compound & space group & system & functional & remark & substitution energy [eV] \\
\hline
HfTa2C3 & C2/m & O substituting for C (site 1 of 2), 1 in 15 & MACE-MPA-0 (machine-learned potential) & - & -2.47 \\
Ge & P$\bar{3}$m1 & substitutional phosphorus dopant (P$_\text{Ge}$), doped at 1 in 36, biaxially strained by -2% in the (0001) plane & PET-OMat-S (machine-learned potential) & - & 0.15 \\
FeSb$_{3}$ & Im$\bar{3}$ & substitutional nickel on the iron site (Ni$_\text{Fe}$), 1 out of 8 & DFT (PBEsol) & - & -0.87 \\
TiZrCN & R3m & B substituting for C, 1 in 7 & r2SCAN meta-GGA & - & 1.08 \\
anti-Th3P4-type La$_{4}$Sb$_{3}$ & - & substitutional lead on the antimony site (Pb$_\text{Sb}$), 1 out of 12 & DFT (PBEsol) & - & 1.21 \\
GeSiO$_{4}$ & Cmmm & substitutional bismuth on the germanium site (Bi$_\text{Ge}$), 1 out of 4 & SCAN & doubtful: it includes the strain energy of another functional's geometry & 6.17 \\
ZrSe$_{2}$ & - & substitutional scandium on the zirconium site (Sc$_\text{Zr}$) in a sheet, 1 out of 12 & DFT (PBEsol) & - & 0.58 \\
ZrTiCSe & R3m & P substituting for Se, 1 in 7 & SevenNet-l3i5 (machine-learned potential) & - & 0.10 \\
orthorhombic BaSi$_{2}$ & - & substitutional phosphorus on the silicon site (P$_\text{Si}$) (site 3 of 3), 1 out of 16 & SevenNet-0 (machine-learned potential) & - & -0.58 \\
GaAl3N4 & P3m1 & Fe substituting for Ga, 1 in 4 & DFT (PBEsol) & - & 2.30 \\
InAl3O6 & R3 & Ge substituting for Al (site 1 of 3), 1 in 12 & PET-OMAD-S (machine-learned potential) & - & 4.65 \\
TiMoS$_{4}$ & P$\bar{6}$m2 & substitutional arsenic on the sulfur site (As$_\text{S}$) (next to 3 Mo), 1 out of 16 & MACE-MPA-0 (machine-learned potential) & doubtful: it includes the strain energy of another functional's geometry & 1.29 \\
tetragonal SrTiO$_{3}$ & I4/mcm & substitutional scandium on the titanium site (Sc$_\text{Ti}$), 1 out of 8 & WC & - & 1.71 \\
GaFeO3 & R32 & Cd substituting for Ga, 1 in 8 & DFT (PBE) & not the ground state; doubtful & 2.11 \\
YAl3In2N6 & P3m1 & C substituting for N (site 1 of 6), 1 in 24 & MACE-MPA-0 (machine-learned potential) & - & 3.12 \\
Li$_{4}$CuFeCl$_{8}$ & C2/m & substitutional zinc on the lithium site (Zn$_\text{Li}$) (site 2 of 2), 1 out of 8 & r2SCAN meta-GGA & doubtful: it includes the strain energy of another functional's geometry & 1.62 \\
In$_{2}$Ga$_{2}$Se$_{3}$Te & P3m1 & substitutional cadmium on the gallium site (Cd$_\text{Ga}$) (next to 1 In and 3 Se), 1 out of 8 & PET-OMat-S+D3(BJ) (machine-learned potential) & - & 0.37 \\
In$_{3}$Ga$_{2}$AlAs$_{6}$ & P3m1 & substitutional germanium on the arsenic site (Ge$_\text{As}$) (site 6 of 6), 1 out of 18 & DFT (PBEsol) & doubtful & 1.35 \\
TiTaSi$_{4}$ & C2 & substitutional tungsten on the titanium site (W$_\text{Ti}$), 1 out of 5 & DFT (PBEsol) & - & 2.11 \\
MgCdTe$_{2}$ & P$\bar{4}$m2 & substitutional iodine on the tellurium site (I$_\text{Te}$), 1 out of 16 & SevenNet-0 (machine-learned potential) & - & -0.16 \\
TiSSe & P3m1 & substitutional tellurium on the selenium site (Te$_\text{Se}$), 1 out of 9 & PBE+D3(BJ) & - & 0.61 \\
Cu$_{2}$GaBi & P$\bar{6}$m2 & substitutional antimony on the bismuth site (Sb$_\text{Bi}$), 1 out of 8 & PET-OMat-S (machine-learned potential) & - & -0.41 \\
Ge$_{2}$As$_{2}$Te$_{5}$ & P$\bar{3}$m1 & substitutional aluminum on the germanium site (Al$_\text{Ge}$), 1 out of 8 & rev-vdW-DF2 & - & -0.35 \\
YOI & - & substitutional nitrogen on the oxygen site (N$_\text{O}$) in a sheet, 1 out of 8 & DFT (PBE) & doubtful: it includes the strain energy of another functional's geometry & 5.37 \\